Computed values

1. LiCuHgI₄ (space group P222): PBEsol volume 34.0 Å³/atom
2. GeSb2Se4, As substituting for Se (next to 3 Sb) in a sheet, under +2.4% of biaxial strain in its plane, 6.25% As: PBE+D2 (remark: doubtful: the moment doesn't fit the electron count, so bands are partly filled on this k-mesh) net spin moment of the cell 0.682 μB, largest spin moment on one atom 0.070 μB
3. antifluorite Mg2Sn (space group Fm-3m): PBEsol (remark: doubtful) density of states within about 0.2 eV of the Fermi level 0.087 states/eV per atom
4. CaC2-type lanthanum dicarbide (110) surface, film 13.8 angstroms in thickness: PET-MAD-S 1.6 (machine-learned potential) surface energy 0.62 J/m2
5. Mg4HfTiO8 (space group P2221), neutral O vacancy (site 1 of 4), 28-atom cell: mBJ calculated widest gap near the Fermi level 2.824 eV, calculated gap between filled and empty levels 1.577 eV
6. Ge11Si (space group P1), In substituting for Ge (site 3 of 11), 1 in 22: PBEsol (remark: doubtful) substitution energy 0.66 eV
7. palladium (111) surface, film 11.2 angstroms in thickness: RPBE density of states within about 0.2 eV of the Fermi level 2.192 states/eV per atom
8. silicon dioxide, (100) film, ~8 Å thick: HSE06 calculated band gap 7.38 eV
9. BiSbSe₂Te, sheet: PBE0@PBE electron affinity 4.15 eV
10. TiPdSi₂ (space group P2₁/m): PET-OMat-S (machine-learned potential) (remark: without LO-TO splitting) top optical phonon 457 cm-1
11. tantalum(IV) sulfide (space group R3̄m), sheet, 1L: MS2 (remark: doubtful: it includes the strain energy of another functional's geometry) energy of formation -1.06 eV/atom
12. orthorhombic PtSi (space group Pnma), (010) surface, 3.6 Å film: PBE+rVV10L work function 5.09 eV; vs measured: PtSi (Pnma): work function 5.4 eV (300 K)
13. Pt₂ZnAg (space group P4/mmm), V_Pt⁰, periodic cell with 32 atoms: PBEsol density of states within about 0.4 eV of the Fermi level 0.467 states/eV per atom
14. GeSSe (space group C2), Ga_Ge, site fraction 1/12: r2SCANh (remark: doubtful) net spin moment of the cell 0.000 μB, largest spin moment on one atom 0.000 μB
15. B6P5N (space group Cm): LDA calculated widest gap near the Fermi level 1.201 eV, calculated gap between filled and empty levels 1.201 eV
16. Hf₂SiGeO₈ (space group P1̄): LDA energy of formation -3.16 eV/atom